Computed values

GGA-PBEsol run on manganese germanium diarsenide (I-42d) (remark: in its own antiferromagnetic order) finished: net magnetic moment = 0.00 μB per atom
PBE+D3 run on Y₅Pb₃ (P6₃/mcm) finished: net magnetic moment = 0.00 μB per atom